Simulation summary

Compound & Case & Theory & Remark & Result \\
\hline
solid Fe(C7H7O)2 (C7H7O has SMILES CC([O-])=C1C=CC=C1) & 4 formula units per primitive cell of the P21/c molecular crystal & PBE0-D4//rev-vdW-DF2 & the same calculation in rev-vdW-DF2 missed its lab check on differences between like compounds; melting and decomposition are ignored; this method overstates metal-organics' vapor pressures, on average over tenfold & log₁₀[p_vap(25 °C)/Pa] -2.0; log₁₀[p_vap(125 °C)/Pa] 2.8; log₁₀[p_vap(175 °C)/Pa] 4.3; log₁₀[p_vap(225 °C)/Pa] 5.6; sublimation point at 1 Torr 381 K \\
solid Mo(C5H4tBu)2Cl2 & molecular crystal, space group P21 & rev-vdW-DF2 & this method missed its lab check on differences between like compounds; melting and decomposition are ignored; this method overstates metal-organics' vapor pressures, on average over tenfold; this functional's sublimation energies depend on the pseudopotentials & log₁₀[p_vap(25 °C)/Pa] -10.3; log₁₀[p_vap(225 °C)/Pa] 0.6; log₁₀[p_vap(275 °C)/Pa] 2.0; log₁₀[p_vap(325 °C)/Pa] 3.3; sublimation point at 1 Torr 551 K \\
solid Rh(hfac)(C2H4)2 & molecular solid, orthorhombic Pnma, 4 formula units per unit cell & rev-vdW-DF2 & this method missed its lab check on differences between like compounds; melting and decomposition are ignored; this method overstates metal-organics' vapor pressures, on average over tenfold; this functional's sublimation energies depend on the pseudopotentials & log₁₀[p_vap(-25 °C)/Pa] -1.3; log₁₀[p_vap(25 °C)/Pa] 1.7; log₁₀[p_vap(75 °C)/Pa] 3.8; sublimation point at 1 Torr 307 K \\
solid Cu(C14H28N3OS)2 (C14H28N3OS has SMILES CC(C)N(C(=O)N=C([S-])N(C(C)C)C(C)C)C(C)C) & molecular crystal, space group P-1, 1 formula unit per primitive cell & PBE0-D4//rev-vdW-DF2 & the same calculation in rev-vdW-DF2 missed its lab check on differences between like compounds; melting and decomposition are ignored; this method overstates metal-organics' vapor pressures, on average over tenfold; a very soft mode may overstate the entropy and pressure & log₁₀[p_vap(25 °C)/Pa] -7.5; log₁₀[p_vap(200 °C)/Pa] 3.5; log₁₀[p_vap(250 °C)/Pa] 5.3; log₁₀[p_vap(300 °C)/Pa] 6.8; sublimation point at 1 Torr 440 K \\
solid In2(C6H12NO)2(Me)4 (C6H12NO has SMILES CC([O-])=NC(C)(C)C) & molecular crystal, space group P-1, hypothetical packing copied from the Al analogue & r²SCAN+rVV10//rev-vdW-DF2 & the same calculation in rev-vdW-DF2 missed its lab check on differences between like compounds; melting and decomposition are ignored & log₁₀[p_vap(25 °C)/Pa] -1.9; log₁₀[p_vap(75 °C)/Pa] 0.9; log₁₀[p_vap(125 °C)/Pa] 3.0; sublimation point at 1 Torr 377 K \\
solid Ga(C3H9As)Br3 (C3H9As has SMILES C[As](C)C) & 2 formula units per primitive cell of the P21/m molecular crystal & r²SCAN-D4//rev-vdW-DF2 & the same calculation in rev-vdW-DF2 missed its lab check on differences between like compounds; melting and decomposition are ignored; this method overstates metal-organics' vapor pressures, on average over tenfold & log₁₀[p_vap(25 °C)/Pa] -2.1; log₁₀[p_vap(100 °C)/Pa] 1.5; log₁₀[p_vap(150 °C)/Pa] 3.2; log₁₀[p_vap(200 °C)/Pa] 4.5; sublimation point at 1 Torr 391 K \\
solid Si2H6S (SMILES [SiH3]S[SiH3]) & molecular crystal, space group Pbcn, 8 formula units per primitive cell & rev-vdW-DF2 & this method missed its lab check on differences between like compounds; melting and decomposition are ignored; this functional's sublimation energies depend on the pseudopotentials & log₁₀[p_vap(-100 °C)/Pa] -1.6; log₁₀[p_vap(-50 °C)/Pa] 2.1; log₁₀[p_vap(0 °C)/Pa] 4.3; log₁₀[p_vap(25 °C)/Pa] 5.2; sublimation point at 1 Torr 224 K \\
solid Si3O3Cl6 (SMILES Cl[Si]1(Cl)O[Si](Cl)(Cl)O[Si](Cl)(Cl)O1) & 2 formula units per primitive cell of the P-1 molecular crystal & rev-vdW-DF2 & this method missed its lab check on differences between like compounds; melting and decomposition are ignored; this functional's sublimation energies depend on the pseudopotentials & log₁₀[p_vap(-25 °C)/Pa] -1.1; log₁₀[p_vap(25 °C)/Pa] 1.7; log₁₀[p_vap(75 °C)/Pa] 3.7; sublimation point at 1 Torr 308 K \\